At the DD-RSH-CAM level, Hf on the Cd site (Hf_Cd) in cubic Mg3CdTe4 in P-43m, #215 (an ordered alloy) shows a PL band width W(300 K) for electron capture by the +2 state of 0.28 eV.
At the HSE06 level, Be on Si's site in HfSiO4 in I41/amd shows a PL band width W(300 K) for electron capture by the -1 state of 0.79 eV.
At the DD-RSH-CAM level, the Ru interstitial (Ru_i) in C-type dysprosia (remark: a lower state may be missing; this method missed its lab check on levels) shows a PL band width W(300 K) for electron capture by the +3 state of 0.63 eV.
According to DD-RSH-CAM, Au on the Hf site (Au_Hf) in HfZrO4 (HZO) in P21, #4 (an ordered alloy) has a PL band width W(300 K) for electron capture by the -1 state of 0.81 eV.